[PET-OMat-S (machine-learned potential)] Zn2HgMgSe4 in P3m1, #156: shear modulus (Hill average) = 19.04 GPa, Young's modulus (Hill average) = 50.44 GPa, elastic constant C11 = 72.27 GPa, elastic constant C12 = 35.58 GPa, elastic constant C13 = 31.49 GPa, elastic constant C33 = 91.21 GPa
[r²SCAN] MgGeSb2O8 in C2/m, #12: electron effective mass = 0.33 electron masses
[vdW-DF-cx] PdPt in Pmmn, #59: density of states within about 0.2 eV of the Fermi level = 1.943 states/eV per atom, mean Fermi velocity = 2.644 10⁵ m/s
[EAM (force field)] beta1-AlCu3 in Fm-3m, #225, +2% uniaxial strain along [001]: lowest optical phonon at the zone centre (negative if imaginary) = 156.9 cm⁻¹
[r²SCAN] HfGeO4 in Cmmm, #65, +3% biaxial strain in the (001) plane (remark: without LO-TO splitting): highest zone-center phonon = 769 cm⁻¹
[GFN1-xTB (tight binding)] 3R-MoSe2, +0.5% uniaxial strain along [1-100]: volume = 20 Å³ per atom
[MS1] AlPt5 in P4/mmm, #123: density of states within about 0.2 eV of the Fermi level = 1.081 states/eV per atom
[r2SCAN+SOC] Zr4Cd in I4/mmm: calculated band gap = 0.0 eV
[HSE] ZnZrMg in P4/nmm, #129, +1.2% biaxial strain in the (001) plane: lowest optical phonon at the zone centre (negative if imaginary) = 84.38 cm⁻¹
[DFT-LDA] Ga3CuAs2Se2 in P-4m2, #115, at 4.5 GPa: volume = 21 Å³ per atom
[GGA-PBEsol] LiNi2Si in Fm-3m: phonon-limited resistivity at 300 K = 6 μΩ cm
[HSE] PbBeGe2P4 in I-4, #82: volume = 21 Å³ per atom
[WC] CuPdHf2 in P4/mmm, #123: density of states within about 0.2 eV of the Fermi level = 0.903 states/eV per atom, mean Fermi velocity = 3.395 10⁵ m/s
[GGA-PBEsol] Pb3SnHg4S4 in P3m1, #156 (remark: doubtful: the gap is so narrow that the bands may be crossed or inverted): calculated band gap = 0.1 eV
[r²SCAN] LiC2O2 in C2/m, #12: calculated band gap = 2.6 eV
[r2SCAN+rVV10] Ga2GeSb2Te7 in P-3m1: formation energy = -0.1 eV per atom
[vdW-DF-cx] LaHfIr2 in P4/mmm (remark: without LO-TO splitting): highest zone-center phonon = 175 cm⁻¹
[r²SCAN] ScAgS2 in P3m1, #156: elastic Debye temperature = 265.4 K
[HSE] Nb6C3N2 in C2/m, #12: density of states within about 0.4 eV of the Fermi level = 0.310 states/eV per atom
[r2SCAN+D3(BJ)] SO2 in P42/mbc: density = 2.545 g/cm³, mean distance to the nearest neighbour = 1.520 Å, lattice constant a = 8.351 Å, lattice constant c = 4.796 Å, mean distance from the S site to its 3 nearest neighbours = 1.595 Å; vs expt.: SO2 (phase not stated): density = 1.928 g/cm³ (82 K)
[HSE] Bi3Zn4Ba2P in C222, #21, +3% biaxial strain in the (001) plane, other dimensions held: mean in-plane stress, positive in tension = 2.806 GPa
[RPA@PBEsol] CoPd2Ni in P4/mmm (remark: doubtful: it includes the strain energy of another functional's geometry): formation energy = 0.0 eV per atom
[r2SCANh] In2SrBa2O6 in C2/m, #12: calculated band gap = 2.9 eV
[AM05] HgNa2SiS4 in I-42m, #121, -4.5% uniaxial strain along [110] (remark: without LO-TO splitting): highest zone-center phonon = 549 cm⁻¹
[SevenNet-l3i5 (machine-learned potential)] Ca3Al2GaSi2NbO14 in C2, #5: transverse speed of sound in a polycrystal = 3.264 km/s, elastic Debye temperature = 469.9 K
[HSE] SrTe in R3m, #160: density = 4.713 g/cm³, mean distance to the nearest neighbour = 3.345 Å, lattice constant a = 4.643 Å, lattice constant c = 24.37 Å, mean distance from the Te site to its 6 nearest neighbours = 3.363 Å; vs expt.: SrTe (rock-salt, Fm-3m): density = 4.83 g/cm³
[HSE] WTe2 in R3m, #160: calculated smallest direct gap = 1.473 eV
[HSE] wurtzite AlN in P6_3mc, #186, -2.25% biaxial strain in the (11-20) plane, other dimensions held: calculated band gap = 6.0 eV; vs expt.: unstrained AlN (2H, P63mc): band gap = 6.2 eV (300 K)
[r2SCAN+rVV10] PbHgCu2S4 in I-42m, #121: density of states within about 0.2 eV of the Fermi level = 0.230 states/eV per atom
[HISS] Sn4SSe2Te in C2/m, #12: calculated band gap = 0.0 eV
[HSE] ZrAgZnIn in Cmm2: calculated band gap = 0.0 eV
[GGA-PBEsol] TiHfGe2O8 in Pmmm, #47 (remark: without LO-TO splitting): highest zone-center phonon = 835 cm⁻¹